Calculated properties

crystal	system	theory	remark	result
an interstitial O2 molecule in amorphous In-Zn oxide (In:Zn = 1:5)	at a site beside a void where it rests at charge 0 as a triplet O2 molecule, with O bonded to Zn at 2.33 Å, Zn at 2.38 Å, Zn at 2.41 Å, and O bonded to Zn at 2.23 Å, Zn at 2.45 Å	r2SCAN meta-GGA	a learned potential made the glass; not checked against measurements, and a related check on crystals missed; one site in one model; in a larger cell the conduction band may take its electrons	transition level ε(-1/-2) measured down from the CBM -0.03 eV
interstitial O in amorphous In-Ga-Zn oxide (In:Ga:Zn = 2:1:3)	at a site where it rests at charge 0 as a peroxide ion, with O bonded to Zn at 2.01 Å, Ga at 2.13 Å, Zn at 2.39 Å, and O bonded to Zn at 1.98 Å, Zn at 2.09 Å, In at 2.50 Å	r2SCAN meta-GGA	a learned potential made the glass; not checked against measurements, and a related check on crystals missed; the RPA puts such levels lower in energy; one site in one model; includes a lasting rearrangement of the glass	transition level ε(0/-2) measured down from the CBM 0.26 eV
F occupying the oxygen site in amorphous 5:1:6 In-Ga-Zn oxide	O site, original bond lengths 1.84 Å (Ga), 2.06 Å (In), 2.16 Å (In)	HISS	a learned potential made the glass; not checked against measurements; one site in one model; one of its charges may have a lower form; includes a lasting rearrangement of the glass	transition level ε(+1/-1) measured down from the CBM -0.73 eV
H interstitial in amorphous In-Hf-Zn-O (In:Hf:Zn = 3:1:2)	site average	DD-PBE0	a learned potential made the glass; not checked against measurements; some of its traps are shallow in r2SCAN, and may ionise in a larger cell	transition level ε(+1/-1) measured down from the CBM -0.11 eV; (+1/-1) charge transition level below the conduction band minimum, after any downhill hop in each charge state -0.11 eV
2H-molybdenum(IV) sulfide	point defect Br_S	DD-RSH-CAM	a charge may not be stable; this method missed its lab check	transition level ε(0/-1) measured down from the CBM 0.03 eV
O-site N in amorphous Ga-Zn mixed oxide ([Ga]:[Zn] = 2:1)	site: O, original bonds: O–Ga 1.80 Å, O–Ga 1.84 Å, O–Zn 2.13 Å	HSE06 (relaxed in HSE06)	a learned potential made the glass; not checked against measurements, and a related check on crystals missed; one site in one model; includes a lasting rearrangement of the glass	transition level ε(+1/0) measured down from the CBM 1.39 eV; transition level ε(0/-1) measured down from the CBM 1.36 eV; transition level ε(+1/0) measured from the VBM 1.44 eV; transition level ε(0/-1) measured from the VBM 1.47 eV
H_O in a-InWO (In:W = 5:1)	average of 3 sites, each coordinated by 2 In	HSE06 hybrid DFT	a learned potential made the glass; not checked against measurements; the RPA puts such levels lower in energy; single trapped electrons weren't searched, and may be lower in hybrids; some of its traps are shallow in r2SCAN, and may ionise in a larger cell	transition level ε(+1/-1) measured down from the CBM -0.56 eV; (+1/-1) charge transition level below the conduction band minimum, after any downhill hop in each charge state -0.63 eV
interstitial H in amorphous In-Sn-Zn oxide (In:Sn:Zn = 1:1:1)	mean over sites	HISS	a learned potential made the glass; not checked against measurements	conduction band minimum minus the (+1/-1) transition level (hydride centers only at charge -1) -0.83 eV